{"formula": "rhombohedral TiV2MoO6", "sg": "R3", "case": "ε_biax = +1.2% in the (11-20) plane", "xc": "r2SCAN+rVV10", "remark": "doubtful: the gap is so narrow that the bands may be crossed or inverted", "calculated VBM–CBM gap [eV]": 0.04}
{"formula": "trigonal AlB2As2Sb", "sg": "P3m1", "xc": "HSE06", "calculated VBM–CBM gap [eV]": 1.01}